- bare Ni(111), ordered monolayer of the phosphonic acid C8H19O3P (R-PO(OH)2 → RPO3H* + ½ H2, R = octyl), 3.85 molecules per nm², 1 per cell: optB88-vdW on rev-vdW-DF2 geometries (remark: not checked against measurements; uncertain by about 0.2 μB) m_spin(coated FM slab) − m_spin(uncoated FM slab) 0.2 μB per molecule